{"compound": "CuGaTe2", "space_group": "R3m", "method": "r2SCAN+rVV10", "reflectivity (450 nm) [%]": 35, "reflectivity (550 nm) [%]": 31, "reflectivity (633 nm) [%]": 29, "reflectivity (650 nm) [%]": 29}